- CaLaFeSbO6 in P1: r2SCAN+U total magnetic moment per atom 0.00 μB per atom